Task: estimate the HSE06 hybrid DFT result for Na2CrMoO4 [P2/m].
Answer: calculated direct band gap 3.07 eV

Task: estimate the r2SCAN meta-GGA result for YbGa4 [C2/m, #12].
Answer: ε″ (interband, 3 eV) 27 and ε″ (interband, 5 eV) 5.8

Task: estimate the r2SCAN meta-GGA result for iridium-193 Mössbauer spectra of TiTa2Ir [P4_2/mmc, #131].
Answer: iridium isomer shift referenced to metallic iridium 1.59 mm/s

Task: estimate the HSE06 hybrid DFT result for C4H14N2O7S2Zn [P-1, #2].
Answer: calculated bandgap energy 6.25 eV

Q: What does r2SCAN meta-GGA give for AuIn2S3Cl [R-3m]?
A: The calculated bandgap energy is 0.54 eV.

Q: What does r²SCAN+rVV10 shifted to the HSE06 gap give for Y2SiCl2 [R-3m, #166]?
A: The refractive index for 589 nm light polarised normal to the c axis is 1.30 and the index of refraction along c at a wavelength of 589 nm is 3.13.

Q: What does r2SCAN meta-GGA give for Hf2TiN3 [I4/mmm, #139]?
A: The unscreened Drude plasma energy is 7.02 eV, the lowest principal unscreened plasma frequency is 3.88 eV, the lowest-energy plasmon is 3.22 eV, the extent of the optically clear region above the plasmon energy is 0.00 eV, the −Re(ε)/Im(ε) at a wavelength of 633 nm is 1.8 and the percentage of solar radiation absorbed by an opaque slab is 23 %.

Task: estimate the r2SCAN meta-GGA result for iridium-193 Mössbauer spectra of FeRhIr [P3m1, #156].
Answer: iridium isomer shift referenced to metallic iridium 0.52 mm/s

Task: estimate the r²SCAN+U result for Yb2Mn2O7 [Fd-3m].
Answer: heat of formation -2.73 eV/atom

Q: What does r2SCAN meta-GGA give for CaLaPd2P2 [P-3m1, #164]?
A: The minimum Pd–P interatomic distance is 2.41 Å, the minimum Ca–Pd interatomic distance is 3.10 Å and the minimum La–P interatomic distance is 3.15 Å.

Task: estimate the r2SCAN meta-GGA result for La4CoSnSb [Cmcm, #63].
Answer: reflectance dip wavelength 440 nm and R_min at the reflectivity dip 40 %

Task: estimate the r²SCAN+rVV10 result for RbInI3 [P-1, #2].
Answer: heat of formation -1.06 eV/atom

Q: What does r2SCAN meta-GGA give for KO2 [C2/c, #15]?
A: The magnitude of e²qQ/h at the O site is 15.4 MHz and the highest zero-field quadrupole resonance frequency of the O nuclei is 4.18 MHz.

Q: What does r2SCAN meta-GGA give for Ti3NiC [Cmcm, #63]?
A: The single-crystal elastic constant C11 is 324 GPa, the single-crystal elastic constant C12 is 134 GPa, the single-crystal elastic constant C13 is 96.3 GPa, the single-crystal elastic constant C22 is 247 GPa, the single-crystal elastic constant C23 is 109 GPa and the single-crystal elastic constant C33 is 330 GPa.

Task: estimate the r²SCAN+U result for Mo(S2O5)(SO4) [Cc, #9].
Answer: ΔE to next VB (same spin) 0.10 eV

Task: estimate the r²SCAN+U result for Pb2VO(PO4)2 [P21/c].
Answer: unsigned on-site spin magnetic moment (V, w/ SOC) 0.72 μB